Simulation summary

NbSe₅ (Cmcm), (010) surface, outermost layer 2 Se, subsurface Se
functional: r2SCAN+rVV10
surface energy: 0.15 J/m²

RbAuSe (Cmcm), (100) surface, outermost layer RbAuSe, subsurface RbAuSe
functional: r2SCAN+rVV10
surface energy: 0.29 J/m²